Hf3Rh2In3 (P-62m) was studied in PBEsol + spin-orbit coupling, where its electron–phonon coupling constant λ equals 0.34, its share of the total EPC constant due to the three lowest-frequency phonon branches equals 21 %, its superconducting critical temperature T<sub>c</sub> equals 0.00 K, its T<sub>c</sub> (anisotropic) equals 0.00 K, its phonon-enhanced Sommerfeld coefficient equals 11 mJ/(K² mol of formula units) and its spin-summed Fermi-level DOS equals 0.44 per eV per atom.